First-principles data

monoclinic Cs2PdHg2Cl8 (C2/m) by WC → mean electron mass 2.45 electron masses